Computed values

| Crystal | Space group | Functional | Unit-cell parameter a [Å] | Lattice constant b [Å] | Length of lattice vector c [Å] |
|---|---|---|---|---|---|
| CaLaGaSi | Amm2 | r2SCAN meta-GGA | 4.095 | 4.558 | 11.15 |